HfTeO5 (C2/c) was studied in r2SCAN, where its stiffness matrix element C11 equals 537 GPa, its stiffness matrix element C12 equals 47.5 GPa, its stiffness matrix element C13 equals 138 GPa, its stiffness matrix element C22 equals 422 GPa, its stiffness matrix element C23 equals 131 GPa and its stiffness matrix element C33 equals 327 GPa.
C8H13NO6 (P21) was studied in r2SCAN+rVV10, where its stiffness matrix element C11 equals 22.4 GPa, its stiffness matrix element C12 equals 11.0 GPa, its stiffness matrix element C13 equals 10.2 GPa, its stiffness matrix element C22 equals 35.2 GPa, its stiffness matrix element C23 equals 10.2 GPa and its stiffness matrix element C33 equals 33.5 GPa.
Ag3Bi3ZrSe8 (R-3m) was studied in r2SCAN+rVV10, where its stiffness matrix element C11 equals 102 GPa, its stiffness matrix element C12 equals 40.4 GPa, its stiffness matrix element C13 equals 42.0 GPa, its stiffness matrix element C33 equals 66.9 GPa, its stiffness matrix element C44 equals 17.6 GPa and its stiffness matrix element C14 equals -6.6 GPa.
Within r2SCAN+rVV10, Ag(O2)F (Cmcm) is found to have a stiffness matrix element C44 of 8.6 GPa, a stiffness matrix element C55 of 4.8 GPa and a stiffness matrix element C66 of 3.9 GPa.